Task: estimate the r2SCAN+rVV10 result for monoclinic RhAuBi4 in C2/c.
Answer: DOS(EF) (with SOC) 0.38 per eV per atom

Q: What does r2SCAN+rVV10 give for orthorhombic Sr3InBi3 in Pnma?
A: The centre of gravity of the occupied Bi 6p states with respect to the Fermi energy is -1.84 eV.